DFT results

We ran SOGGA on the (100) facet of tetragonal Ni₃Fe (P4/nmm, #129) (slab thickness = 7.3 Å) (remark: doubtful: it includes the strain energy of another functional's geometry) and found that its surface energy is 2.87 J/m².

We ran HSE06 hybrid DFT on the (101) facet of tetragonal YMn₂Ga₄ (I4/mmm, #139) (slab thickness = 12.1 Å) (remark: doubtful: it includes the strain energy of another functional's geometry) and found that its surface energy is 0.72 J/m².

We ran MACE-MPA-0 (machine-learned potential) on the (110) facet of tetragonal NiAlS₂ (I-42d, #122) (slab thickness = 7.3 Å) and found that its surface energy is 0.44 J/m².

When the (001) surface of Nb4Au (C2/m) (5.4 Å film) is calculated with DFT (PBEsol), the surface energy is 2.27 J/m².

We ran N12 on the (101) facet of epsilon-dititanium nitride (P4₂/mnm, #136) (slab thickness = 7.7 Å) (remark: doubtful: it includes the strain energy of another functional's geometry) and found that its surface energy is 2.74 J/m².

We ran DFT (PBEsol) on the (11-20) facet of trigonal Zr₃MoAl₂N₂ (P3m1, #156) (slab thickness = 4.8 Å) and found that its surface energy is 1.97 J/m².

We ran DFT-LDA on the (100) facet of tetragonal ordered Mg₀.₅Zn₀.₅O (P4/nmm, #129) (slab thickness = 7.5 Å) (remark: doubtful: it includes the strain energy of another functional's geometry) and found that its surface energy is 2.21 J/m².

We ran HSE06 hybrid DFT on the (001) facet of monoclinic In₂GaSb₃ (C2/m, #12) (slab thickness = 16.8 Å) (remark: doubtful: it includes the strain energy of another functional's geometry) and found that its surface energy is 0.21 J/m².